According to HSE06 with spin–orbit coupling, hole carriers in ordered Mg0.75Zn0.25O (Pm-3m, No. 221) has a Seebeck coefficient at 300 K (doping 1e+18 per cm³) of 688 μV/K, a Seebeck coefficient at 300 K (doping 1e+19 per cm³) of 489 μV/K, a Seebeck coefficient at 300 K (doping 1e+20 per cm³) of 291 μV/K and a Seebeck coefficient at 300 K (doping 1e+21 per cm³) of 98 μV/K.
At the r2SCAN meta-GGA level, Hf2FePtSb2 (I-42d) (remark: signs depend on the cell's orientation) shows a piezoelectric stress coefficient (e14) of 0.27 C/m² and a piezoelectric stress coefficient (e36) of 0.54 C/m².